transition-state theory on HSE06-D3(BJ)//r²SCAN+rVV10 gives the reaction O-[C4H12NSi]* + Ru(acac)3 → O-Ru(acac)2* + [C4H12NSi]acac (Ru(acac)3 = tris(acetylacetonato)ruthenium) at a full inhibitor layer of bis(dimethylamino)dimethylsilane (bound by SiMe2(NMe2)2 + H* → SiC4H12N* + C2H7N; 2.1 per nm²) on amorphous SiO2 with 4.1 OH/nm² (cell footprint 1.45 nm², gas pressure set to 10 Pa) (remark: not checked against measurements; a higher saddle may lie on the way; crowded by its periodic images; one patch of a glass that a learned potential made; the slab has a lower form; with estimated vibrations) a log10(r_net / s⁻¹) per site at 150 °C, competing reactions neglected of -41.1, a log10(r_net / s⁻¹) per site at 250 °C, competing reactions neglected of -34.2 and a log10(r_net / s⁻¹) per site at 350 °C, competing reactions neglected of -29.5. transition-state theory on r²SCAN+rVV10 predicts that the reaction Mo(NMe2)4 → Mo(NMe2)3* + NMe2* (Mo(NMe2)4 = tetrakis(dimethylamido)molybdenum) at a full inhibitor layer of acetylacetone (enol) (bound by Hacac → C5H7O2* + ½ H2; 2.7 per nm²) on W(110) (clean surface) (cell footprint 1.48 nm², gas pressure set to 10 Pa) (remark: not checked against measurements; a structure isn't fully relaxed; from a constrained structure, not a true saddle; its electronic state is in doubt; the final products' energy is unknown; the inhibitors move aside, over an unknown barrier; with estimated vibrations) has a log10(r_net / s⁻¹) per site at 150 °C, competing reactions neglected of -67.2, a log10(r_net / s⁻¹) per site at 250 °C, competing reactions neglected of -55.5 and a log10(r_net / s⁻¹) per site at 350 °C, competing reactions neglected of -47.6. transition-state theory on r²SCAN+rVV10 predicts that the reaction Si-H* + SiMe3(NMe2) → Si-SiMe3* + HNMe2 (SiMe3(NMe2) = (dimethylamino)trimethylsilane) on Si(100)-(2×1):H with one H per dimer atom (cell footprint 1.18 nm², gas pressure set to 10 Pa) (remark: this method missed its lab check on sticking probabilities) has a log10(r_net / s⁻¹) per site at 150 °C, competing reactions neglected of -13.6, a log10(r_net / s⁻¹) per site at 250 °C, competing reactions neglected of -11.4, a log10(r_net / s⁻¹) per site at 350 °C, competing reactions neglected of -9.8 and a log10(r_net / s⁻¹) per site at 450 °C, competing reactions neglected of -8.7. transition-state theory on HSE06-D3(BJ)//r²SCAN+rVV10 gives the reaction NH2* + toluidine → C7H8N* + NH3 (toluidine = p-toluidine) on a-Si3N4 slab terminated by NH2 (4.3 nm⁻²) and NH (4.3 nm⁻²) (cell footprint 1.16 nm², gas pressure set to 10 Pa) (remark: r2SCAN+rVV10 missed its lab check on sticking probabilities; crowded by its periodic images; its edge-sharing tetrahedra may be unusually reactive; one patch of a glass that a learned potential made; the slab has a lower form; with estimated vibrations) a log10(r_net / s⁻¹) per site at 150 °C, competing reactions neglected of -12.4, a log10(r_net / s⁻¹) per site at 250 °C, competing reactions neglected of -10.4, a log10(r_net / s⁻¹) per site at 350 °C, competing reactions neglected of -9.0 and a log10(r_net / s⁻¹) per site at 450 °C, competing reactions neglected of -8.0. transition-state theory on r²SCAN+rVV10 predicts that the reaction Si(nPr)(OMe)3 → C6H15O3Si* + H* (by C-H scission; Si(nPr)(OMe)3 = trimethoxy(propyl)silane) on bare C54-TiSi2(001) (1.57 nm² cell, gas at 10 Pa) (remark: this method missed its lab check on sticking probabilities; a lower, reacted state exists; assumes that the H is carried off; includes a rearrangement of the surface; the slab has a lower form; with estimated vibrations) has a log10(r_net / s⁻¹) per site at 150 °C, competing reactions neglected of -2.9, a log10(r_net / s⁻¹) per site at 250 °C, competing reactions neglected of 0.0, a log10(r_net / s⁻¹) per site at 350 °C, competing reactions neglected of 1.8 and a log10(r_net / s⁻¹) per site at 450 °C, competing reactions neglected of 1.5. transition-state theory on optB88-vdW//r²SCAN+rVV10 gives the reaction MoCl5 → MoCl4* + Cl* at a full inhibitor layer of trimethoxy(propyl)silane (bound by Si(nPr)(OMe)3 → SiC5H13O2* + CH2O* + ½ H2; 2.0 per nm²), less one molecule per cell, on Mo(110) (clean surface) (cell footprint 1.54 nm², gas pressure set to 10 Pa) (remark: not checked against measurements; its electronic state is in doubt; the product can fall back, so it assumes a further step that takes 1 s; with estimated vibrations) a log10(r_net / s⁻¹) per site at 250 °C, competing reactions neglected of -1.3, a log10(r_net / s⁻¹) per site at 400 °C, competing reactions neglected of -1.0 and a log10(r_net / s⁻¹) per site at 550 °C, competing reactions neglected of -0.8. transition-state theory on r²SCAN+rVV10 gives the reaction O-H* + HfCl4 → O-HfCl3* + HCl at a full inhibitor layer of butanethiol (bound by BuSH + OH* → C4H9S* + H2O; 5.7 per nm²), less one molecule per cell, on wurtzite CoO(0001) with 5.7 bridging OH per nm² (a model of cobalt's native oxide) (1.40 nm² cell, gas at 10 Pa) (remark: not checked against measurements; from a constrained structure, not a true saddle; the top may be a constrained point on the way into the layer; with estimated vibrations) a log10(r_net / s⁻¹) per site at 150 °C, competing reactions neglected of -3.5, a log10(r_net / s⁻¹) per site at 250 °C, competing reactions neglected of -3.0 and a log10(r_net / s⁻¹) per site at 350 °C, competing reactions neglected of -2.5. transition-state theory on optB88-vdW//r²SCAN+rVV10 predicts that the reaction [C4H9S]* + Ti(NMe2)4 → NMe2* + [C4H9S]Ti(NMe2)3 (Ti(NMe2)4 = tetrakis(dimethylamido)titanium) at a full inhibitor layer of butanethiol (bound by BuSH → C4H9S* + ½ H2; 5.7 per nm²), less one molecule per cell, on bare Ru(0001) (1.57 nm² cell, gas at 10 Pa) (remark: not checked against measurements; from a constrained structure, not a true saddle; the final products' energy is unknown; with estimated vibrations) has a log10(r_net / s⁻¹) per site at 150 °C, competing reactions neglected of -46.5, a log10(r_net / s⁻¹) per site at 250 °C, competing reactions neglected of -39.0 and a log10(r_net / s⁻¹) per site at 350 °C, competing reactions neglected of -33.8. transition-state theory on HSE06-D3(BJ)//r²SCAN+rVV10 predicts that the reaction O-H* + MoF6 → O-MoF5* + HF at a full inhibitor layer of bis(dimethylamino)dimethylsilane (bound by SiMe2(NMe2)2 + H* → SiC4H12N* + C2H7N; 1.8 per nm²) on amorphous Al2O3 with 7.2 OH/nm² (cell footprint 1.11 nm², gas pressure set to 10 Pa) (remark: not checked against measurements; from a constrained structure, not a true saddle; its electronic state is in doubt; one patch of a glass that a learned potential made; the slab has a lower form; the top may be a constrained point on the way into the layer; with estimated vibrations) has a log10(r_net / s⁻¹) per site at 250 °C, competing reactions neglected of -2.5, a log10(r_net / s⁻¹) per site at 400 °C, competing reactions neglected of -2.1 and a log10(r_net / s⁻¹) per site at 550 °C, competing reactions neglected of -1.7. transition-state theory on HSE06-D3(BJ)//r²SCAN+rVV10 gives the reaction O-H* + MoOF4 → O-MoF4(OH)* on Cu2O(100) model of the Cu native oxide, with 5.6 bridging OH sites per nm² (cell footprint 1.43 nm², gas pressure set to 10 Pa) (remark: r2SCAN+rVV10 missed its lab check on sticking probabilities; an electron probably moves on adsorption; its electronic state is in doubt; the product can fall back, so it assumes a further step that takes 1 s; with estimated vibrations) a log10(r_net / s⁻¹) per site at 150 °C, competing reactions neglected of -3.6, a log10(r_net / s⁻¹) per site at 250 °C, competing reactions neglected of -3.0, a log10(r_net / s⁻¹) per site at 350 °C, competing reactions neglected of -4.1 and a log10(r_net / s⁻¹) per site at 450 °C, competing reactions neglected of -5.3. transition-state theory on r²SCAN+rVV10 gives the reaction triazole → C2H2N3* + H* (by N-H scission, with the H going to the surface's N; triazole = 1,2,4-triazole) on bare TiN(100) surface (cell footprint 1.16 nm², gas pressure set to 10 Pa) (remark: this method missed its lab check on sticking probabilities; the product can fall back, so it assumes a further step that takes 1 s) a log10(r_net / s⁻¹) per site at 150 °C, competing reactions neglected of 2.6, a log10(r_net / s⁻¹) per site at 250 °C, competing reactions neglected of -0.1, a log10(r_net / s⁻¹) per site at 350 °C, competing reactions neglected of -2.2 and a log10(r_net / s⁻¹) per site at 450 °C, competing reactions neglected of -3.7. transition-state theory on r²SCAN+rVV10 predicts that the reaction OH* + PhSH → SPh* + H2O (PhSH = benzenethiol) on amorphous HfO2 with 6.7 OH/nm² (cell footprint 1.19 nm², gas pressure set to 10 Pa) (remark: this method missed its lab check on sticking probabilities; an approximate top, which may be no true saddle; one patch of a glass that a learned potential made; the product can fall back, so it assumes a further step that takes 1 s; with estimated vibrations) has a log10(r_net / s⁻¹) per site at 150 °C, competing reactions neglected of -3.4, a log10(r_net / s⁻¹) per site at 250 °C, competing reactions neglected of -5.2, a log10(r_net / s⁻¹) per site at 350 °C, competing reactions neglected of -4.2 and a log10(r_net / s⁻¹) per site at 450 °C, competing reactions neglected of -3.3.